Calculated properties

Task: estimate the r2SCAN meta-GGA result for TaIr8 [I4/mmm].
Answer: lattice parameter along the a axis 8.232 Å, cell length c 3.880 Å, mass density 21.71 g cm⁻³ and mean NN distance 2.726 Å

Task: estimate the DFT-LDA result for Ge2 Ir3 Si2 Zr1 [Pm].
Answer: near-Fermi-level density of states (DOS, window half-width ≈ 0.2 eV) 0.482 states/eV per atom

Task: estimate the DFT (PBEsol) result for Ge2 Nb1 O6 [P$\bar{3}$1m] (remark: doubtful: a missing or small moment may come from starting with too little spin, or none).
Answer: bulk modulus 234 GPa

Q: What does DFT (PBEsol) give for SrCa3Pt2Pd [R3m] (R3m order with 50% unlike pairs)?
A: The near-Fermi-level density of states (DOS, window half-width ≈ 0.4 eV) is 0.311 states/eV per atom.